[SevenNet-l3i5 (machine-learned potential)] monoclinic Sr2Cu2TiSe5 (No. 12): average volume per atom = 24 Å^3/atom
[rVV10] HfMo2Se2Te4 (P3m1): average volume per atom = 27 Å^3/atom
[rMS-RPBEl] TiC (P63/mmc), at 6 GPa: density of states N(E) averaged over approximately E_F ± 0.2 eV = 0.245 states/eV per atom, average v_F = 4.486 10⁵ m/s
[HSE06] orthorhombic B6NP5 (No. 25), -1.5% biaxial strain parallel to (001): calculated E_g (direct) = 1.768 eV, median optical excitation energy = 7.630 eV, ΔE vs. the undeformed cell = 6.879 meV per atom, average in-plane stress (tensile positive) = -6.981 GPa
[r²SCAN] orthorhombic TaRh (No. 51): bulk modulus B_0 = 255 GPa
[PBEsol+U] hexagonal neptunium(III) chloride (No. 176): calculated VBM–CBM gap = 3.0 eV
[HSE06] tetragonal PdIn5 (No. 123), uniaxial strain ∥ [110]: +1.5%, transverse dimensions constant: calculated VBM–CBM gap = 0.0 eV
[PET-OMat-S+D3(BJ) (machine-learned potential)] Bi2SSeTe (Pm): average volume per atom = 29 Å^3/atom
[PBEsol] orthorhombic FePdNi (No. 44): E_form = 0.0 eV per atom
[HSE06] Cu3Au-type TiPt3, -0.5% [001] uniaxial strain: calculated VBM–CBM gap = 0.0 eV
[PBEsol] monoclinic Mg2Cd3ZnO6 (No. 10), -1% [010] uniaxial strain: average volume per atom = 12 Å^3/atom
[HSE12s] orthorhombic Ni3Fe3Cu2 (No. 65) (remark: doubtful: the cell isn't fully relaxed): average volume per atom = 13 Å^3/atom
[MACE-MPA-0 (machine-learned potential)] tetragonal Au2HgSiSe4 (No. 121): E_form = -0.2 eV per atom
[HSE06] monoclinic Nb8Co4SnSb3 (No. 8), -3.6% (100) biaxial strain, out-of-plane dimension fixed: calculated VBM–CBM gap = 0.0 eV
[r²SCAN] monoclinic strontium orthogermanate (No. 14): electron effective mass = 0.40 m0
[r2SCAN+rVV10] orthorhombic Sc2ZrNiCu2Al3 (No. 38), +1.5% biaxial strain parallel to (100): density of states N(E) averaged over approximately E_F ± 0.2 eV = 0.465 states/eV per atom, average in-plane stress (tensile positive) = 1.174 GPa